Calculations on Ba₃Ge₂N₂(001) surface (space group P2₁/m) (BaGe termination above BaGe) with r²SCAN+rVV10 yield a work function of 2.8 eV. With DFT-HSE06, we obtain for sodium lutetium sulfide(101̄4) surface (space group R3̄m) (S termination above NaLu, from the bulk band edges) an ionization energy of 5.8 eV. Calculations on the Cu interstitial in indium tribromide (space group R3̄) (in the growth regime where the defect forms most readily) with r²SCAN+rVV10 with HSE06 band edges (remark: further charges may be stable) yield a formation energy with Fermi level at valence band top (charge +3) of -2.20 eV, a formation energy with Fermi level at valence band top (charge +2) of -2.60 eV, a formation energy with Fermi level at valence band top (charge +1) of -1.69 eV and a formation energy with Fermi level at valence band top (charge -1) of 5.24 eV. Calculations on a Nb atom occupying a Zr lattice site in Sr₇ZrB₆O₁₈ (space group R3̄) with DFT-HSE06 yield a transition level above valence band (+1/0) of 3.15 eV, a transition level below conduction band (+1/0) of 2.71 eV, a transition level above valence band (0/-1) of 4.26 eV, a transition level below conduction band (0/-1) of 1.60 eV, a transition level above valence band (-1/-2) of 5.22 eV and a transition level below conduction band (-1/-2) of 0.64 eV. Calculations on the (10-10) surface of MoN2 (space group P-6m2) (ending in Mo over 2 N, from the bulk band edges) with DFT-HSE06 yield an ionization energy of 4.7 eV. Calculations on a Pm atom occupying an Y lattice site in CuYSe₂ (space group C2/m) (in the growth regime where the defect forms most readily) with r²SCAN with HSE06 band edges yield a formation energy with Fermi level at valence band top (charge 0) of 0.18 eV. With r²SCAN with HSE06 band edges, we obtain for a La atom occupying a Ba lattice site in Ba₃V₂O₁₈P₄ (space group P1̄) (Wyckoff position 2i (0.42, 0.79, 0.41)) (remark: further charges may be stable) an emission width at 300 K (hole capture at charge 0) of 0.65 eV. With DFT-r2SCAN, we obtain for Cu₃Sr₂O₄Br₂(001) surface (space group I4/mmm) (half a layer of Br termination above Sr, from the bulk band edges) an ionization energy of 5.5 eV. Calculations on SnCdCu₂Te₃Se(010) surface (space group Cm) (Cu termination above 2 Te, from the bulk band edges) with r²SCAN+rVV10 yield an ionization energy of 5.3 eV. With DFT-r2SCAN, we obtain for the vacancy–F complex (V(O)–F(O)) in rutile germanium oxide a binding energy (positive if they attract) (F_O(+1) + v_O(+2) → F_O–v_O(+3)) of -0.47 eV and a binding energy (positive if they attract) (F_O(+1) + v_O(0) → F_O–v_O(+1)) of 0.48 eV. With DFT-r2SCAN, we obtain for Ga in dilute solid solution in Fe₂Sc₃Si₃ (space group Cmcm) (remark: it replaces Si) a heat of solution at saturation of 0.30 eV and a change of volume of 3.5 Å³ per solute atom. With r²SCAN with HSE06 band edges, we obtain for O on S's site in Th2S5 (space group Pbcn) (site 4c at 0 0.75 0.25) a transition level above valence band (0/-2) of 2.26 eV, a transition level below conduction band (0/-2) of 0.47 eV, a transition level above valence band (-2/-4) of 2.39 eV and a transition level below conduction band (-2/-4) of 0.35 eV. With DFT-r2SCAN, we obtain for BiGaPt₂Ti₂(112) surface (space group I4̄2d) (Ti termination above Ti and Pt) a work function of 3.7 eV. Calculations on a neutral P monovacancy in RhMnP (space group P6̄2m) (Wyckoff position 1a at (0, 0, 0), P-rich limit) with DFT-r2SCAN yield a defect formation energy of 2.0 eV. Calculations on Rh₃Sc₃GeAs₂(0001) surface (space group P6̄2m) (Sc₃Ge termination above Rh₃As₂) with DFT-r2SCAN yield a work function of 4.0 eV. Calculations on FeCa₂O₃Br (space group P4/nmm) with r²SCAN+U+rVV10 yield a layer thickness between outermost nuclei of 12.04 Å, a layer strain when freed of -0.2 %, a layer spacing in the crystal of 14.70 Å and a shortest contact between layers of 3.84 Å. With DD-RSH-CAM, we obtain for N vacancy in CuPN2 (space group I-42d) a transition level above valence band (+1/0) of 1.12 eV, a transition level below conduction band (+1/0) of 3.01 eV, a transition level above valence band (0/-1) of 2.17 eV and a transition level below conduction band (0/-1) of 1.96 eV. Calculations on As on Si's site next to interstitial F in α-quartz SiO2 (space group P3221) with PBE0 (remark: the host may rearrange around As_Si–F_i(-2); F_i can rearrange into a lower defect) yield a binding energy (positive if they attract) (As_Si(-1) + F_i(-1) → As_Si–F_i(-2)) of -0.47 eV. With DFT-r2SCAN, we obtain for lutetium nickelate(100) surface (space group Imma) (half a layer of O termination above LuNiO) a work function of 6.1 eV. With r²SCAN with HSE06 band edges, we obtain for a F monovacancy in potassium hexafluoroarsenate(V) (space group R3̄m) (in the growth regime where the defect forms most readily) a formation energy with Fermi level in mid gap of 1.14 eV. Calculations on eta-Cu₃Ti₃O(100) surface (2 Cu termination above Ti) with DFT-r2SCAN yield a work function of 4.3 eV. Calculations on Nb₂TaS₆ (space group C2/m) with r²SCAN+rVV10 yield an exfoliation energy of 21.9 meV/Å², an exfoliation energy of 72 meV/atom, an exfoliation energy from a better stacking of 24.3 meV/Å², a layer states at Fermi level of 0.41 per eV per atom and a layer work function of 5.52 eV. Calculations on Zn₄Ca₂Sr(011) surface (space group Immm) (half a layer of Sr termination above Zn) with DFT-r2SCAN yield an outer atoms move out from slab middle (Sr) of -0.14 Å. Calculations on a native Dy interstitial in DyRbS₂ (space group R3̄m) with r²SCAN+rVV10 with HSE06 band edges (remark: 4f levels left out) yield a transition level above valence band (+3/+2) of 2.26 eV, a transition level below conduction band (+3/+2) of 0.94 eV, a transition level above valence band (+2/+1) of 2.75 eV, a transition level below conduction band (+2/+1) of 0.44 eV, a transition level above valence band (+1/0) of 2.77 eV and a transition level below conduction band (+1/0) of 0.43 eV. With r²SCAN with HSE06 band edges, we obtain for the H interstitial in paralstonite barium calcium carbonate (in the growth regime where the defect forms most readily) a formation energy with Fermi level at valence band top (charge +1) of -1.12 eV and a formation energy with Fermi level at valence band top (charge -1) of 5.73 eV. With r²SCAN with HSE06 band edges, we obtain for a Zr atom occupying an Y lattice site in CuY₃O₆ (space group P1̄) (site at 0 0 0, multiplicity 1, Wyckoff letter a) (remark: further charges may be stable) a unpaired electrons (charge +1) of 0.00 and a unpaired electrons (charge 0) of 1. Calculations on a neutral Sb monovacancy in InSbSe₂ (space group R3̄m) (antimony chemical potential at its upper limit) with r²SCAN+rVV10 yield a defect formation energy of -0.2 eV. Calculations on ZnMgO₂(101̄0) surface (space group P3m1) (ZnO termination above MgO, from the bulk band edges) with DFT-HSE06 yield an ionization energy of 7.3 eV. Calculations on AuYBaTeSe₂(130) surface (space group Cmcm) (Au termination above Ba, from the bulk band edges) with r²SCAN+rVV10 yield an ionization energy of 3.9 eV. Calculations on the (101) surface of Hg2GeSiAs4 (space group I-4) (ending in As over Ge) with r²SCAN+rVV10 yield a work function of 5.3 eV. Calculations on the (001) surface of KMgP (space group P4/nmm) (ending in K over P, from the bulk band edges) with DFT-r2SCAN yield an ionization energy of 2.0 eV. With r²SCAN+rVV10, we obtain for a neutral Sn monovacancy in SnIn₂ZnAs₄ (space group I4̄2m) (tin chemical potential at its upper limit) (remark: ends as As on Sn's site beside a vacancy of As) a defect formation energy of 2.4 eV.